Simulation summary

At the HSE06 level, a Ta-for-Ca substitution in Ca$_2$Pd$_2$Si (space group Fdd2) (1 in 12) shows an electronic density of states near the Fermi level (within about 0.4 eV) of 0.366 states/eV per atom. According to r2SCAN+rVV10, a neutral Sc monovacancy in ScMnPt$_2$ (space group P4/mmm) (32-atom cell) has an electronic density of states near the Fermi level (within about 0.4 eV) of 0.290 states/eV per atom, a DOS spin polarization near E$_F$ of -58.40 %, a net μ$_{spin}$ per cell of 33.84 Bohr magnetons and a largest local spin magnetic moment μ$_{spin}$ of 4.138 Bohr magnetons. According to HSE06, a W-for-Zr substitution in Co$_2$ZrSi$_2$ (space group I4/mmm) (1 in 5) has an electronic density of states near the Fermi level (within about 0.4 eV) of 0.308 states/eV per atom. At the r2SCAN level, a Hf-for-Sc substitution in Sc$_2$FeCo$_3$ (space group R$\bar{3}$m) (1 in 8) shows an electronic density of states near the Fermi level (within about 0.4 eV) of 0.695 states/eV per atom, a DOS spin polarization near E$_F$ of -38.81 %, a net μ$_{spin}$ per cell of 19.83 Bohr magnetons and a largest local spin magnetic moment μ$_{spin}$ of 2.587 Bohr magnetons. According to vdW-DF2, Pt substituting for Si in Hf3Si2 (space group P4/mbm) (1 in 12) has an electronic density of states near the Fermi level (within about 0.4 eV) of 0.749 states/eV per atom. At the r2SCAN level, Co$_3$Pt (space group I4/mmm) shows an electronic density of states near the Fermi level (within about 0.4 eV) of 0.870 states/eV per atom, a DOS spin polarization near E$_F$ of -73.62 % and a largest local spin magnetic moment μ$_{spin}$ of 2.073 Bohr magnetons. According to r2SCAN, Cu3AsS4 (space group P-43m) has an electronic density of states near the Fermi level (within about 0.4 eV) of 0.342 states/eV per atom. At the HSE06 level, Nb$_2$MoAl$_3$N$_6$ (space group P3m1) shows an electronic density of states near the Fermi level (within about 0.4 eV) of 0.346 states/eV per atom. According to SG4, Hf3Ti2W3C4 (space group P3m1) has an electronic density of states near the Fermi level (within about 0.4 eV) of 0.779 states/eV per atom. According to HSE06, a Zn-for-Cu substitution (next to 4 Cu, 4 Mg and 4 Pd) in Mg$_2$Pd$_3$Cu$_3$ (space group Pmmm) (1 in 12) has an electronic density of states near the Fermi level (within about 0.4 eV) of 0.181 states/eV per atom. At the HSE06 level, a neutral Ta monovacancy (17-fold site) in Ta$_5$BGe$_3$ (space group P6$_3$/mcm) (36-atom cell) shows an electronic density of states near the Fermi level (within about 0.4 eV) of 0.335 states/eV per atom. According to HISS, a Mn-for-Rh substitution in RhBiS$_2$ (space group R$\bar{3}$m) (25% Mn) has an electronic density of states near the Fermi level (within about 0.4 eV) of 0.211 states/eV per atom, a DOS spin polarization near E$_F$ of 40.90 % and a largest local spin magnetic moment μ$_{spin}$ of 4.257 Bohr magnetons. According to HISS, LaY$_4$In$_5$ (space group P4/mmm) has an electronic density of states near the Fermi level (within about 0.4 eV) of 0.432 states/eV per atom. According to optPBE-vdW, IrCo$_3$Ag$_3$Cu (space group P$\bar{4}$m2) has an electronic density of states near the Fermi level (within about 0.4 eV) of 1.077 states/eV per atom, a DOS spin polarization near E$_F$ of -63.37 % and a largest local spin magnetic moment μ$_{spin}$ of 1.743 Bohr magnetons. According to LDA, Te$_3$As$_4$ (space group C2/m) has an electronic density of states near the Fermi level (within about 0.4 eV) of 0.211 states/eV per atom. At the r2SCAN level, Hf$_3$Zr$_3$Zn$_2$O$_2$ (space group Cm) shows an electronic density of states near the Fermi level (within about 0.4 eV) of 0.588 states/eV per atom, a shear modulus (VRH average) of 88.04 GPa, a Hill-averaged Young's modulus of 221.3 GPa, a mixing energy relative to Zr$_3$ZnO and Hf$_3$ZnO in the Cmcm structure of 0.473 meV per atom, a Poisson's ratio (Hill) of 0.257 and a polycrystalline longitudinal sound velocity of 5.253 km s⁻¹. At the SOGGA level, Ti2NiAs (space group P-1) shows an electronic density of states near the Fermi level (within about 0.4 eV) of 0.870 states/eV per atom. According to mTASK, BaMgPb (space group P4/nmm) has an electronic density of states near the Fermi level (within about 0.4 eV) of 0.040 states/eV per atom. According to r2SCAN, a Zn-for-Pt substitution in Pt$_2$Al$_3$ (space group P$\bar{3}$m1) (1 in 18) has an electronic density of states near the Fermi level (within about 0.4 eV) of 0.164 states/eV per atom. According to r2SCAN, an Al-for-Sn substitution in TiPt$_6$Sn (space group P4/mmm) (1 in 4) has an electronic density of states near the Fermi level (within about 0.4 eV) of 0.396 states/eV per atom. At the r2SCAN+SOC level, a neutral Pt monovacancy (site 3 of 3) in La$_4$Pt$_3$Zn (space group Pmm2) (32-atom cell) shows an electronic density of states near the Fermi level (within about 0.4 eV) of 0.796 states/eV per atom. According to HSE03, an Ag-for-Mg substitution in Ca$_5$Mg (space group P$\bar{6}$m2) (1 in 4) has an electronic density of states near the Fermi level (within about 0.4 eV) of 0.942 states/eV per atom. According to r2SCAN, a neutral W antisite on the Ta site (site 2 of 3) in Ta$_3$W$_2$Mo$_3$P$_8$ (space group Pm) (32-atom cell) has an electronic density of states near the Fermi level (within about 0.4 eV) of 0.395 states/eV per atom. According to optB88-vdW, Sr$_2$Pt$_4$Ga$_3$Si (space group C222) has an electronic density of states near the Fermi level (within about 0.4 eV) of 0.446 states/eV per atom.